First-principles data

crystal	symmetry	system	functional	maximum long-time d-shell magnetic moment in the paramagnetic phase [Bohr magnetons]	largest equal-time local magnetic moment of any d shell [Bohr magnetons]	quasiparticle mass enhancement 1/Z
Hf9Ta2NbO3	P-3m1	-2.25% uniaxial strain along [0001], other dimensions held	PBEsol+DMFT	0.121	1.746	1.017